Calculated properties

## NNbO2Sr(100) surface (I4cm), d_slab = 5.5 Å
DFT (r2SCAN) results
ionization potential: 4.46 eV

## Mg2NiBr6 (magnesium nickel bromide) (C2/m), 2D sheet, 2 layers thick
rVV10 results
ionization potential: 6.54 eV